Q: What does DFT (PBEsol) give for a slab cut parallel to the (111) plane of Al3Ag (approximately 9 Å thick, with Sn on the outermost Ag sites) (remark: doubtful)?
A: The mean density of states in a window of roughly ±0.2 eV centred on EF is 0.545 states/eV per atom.

Task: estimate the DFT (PBEsol) result for the (1 1 0) facet of tetragonal MnCuCdAl in P4mm (slab thickness = 4.0 Å).
Answer: mean density of states in a window of roughly ±0.2 eV centred on EF 0.805 states/eV per atom, near-EF spin polarization -31.31 % and maximum local spin moment 3.307 μ_B